Computed values

Q: What does r2SCAN+rVV10 give for the band of the O-H stretch of weakly hydrogen-bonded OH bonded to Si (one mode per cell) at the reacting site after the step O-HfCl3* + N2H4 → O-HfCl2(NHNH2)* + HCl (earlier: HfCl4 binds at O-H and loses Cl as HCl) on (101) surface of α-cristobalite SiO2 with 4.9 Q³ silanols/nm² (1.6 nm² per periodic cell) (remark: not checked against measurements; the product may have lower forms)?
A: The infrared intensity (per cell, field normal to the surface) is 100 km/mol.

Q: What does r2SCAN+rVV10 give for the band of the antisymmetric Si-H stretch of SiH2 bonded to Ge and Si (one mode per cell) at the reacting site before the step SiH2* → SiH* + H* (bridging neighbouring atoms of two dimers in one row (Si and Ge)) on otherwise unpassivated Si(001)-2×1 surface (2.4 nm² per periodic cell) (remark: not checked against measurements; this method's intensities are noisy on Si and Ge, and weak ones by twofold or more)?
A: The infrared intensity (per cell, field normal to the surface) is 40 km/mol.